DFT results

Q: What does RPBE give for interfacial Fe in the Cu(111)/bcc-Ta(110) coincidence-lattice supercell (Γ = 1/0.78 atoms/nm², 14:10 interface supercell, twisted by 10.2°, Ta lattice strained 3.1% and -2.7%) (remark: the same calculation in r2SCAN missed its lab check; an idealized interface, with no sites tried inside the Ta; the conductor would break within itself first)?
A: The Rice-Wang embrittlement energy per solute atom, signed negative for embrittlers and positive for cohesion enhancers, solute ending up on the Ta fracture surface is 0.04 eV.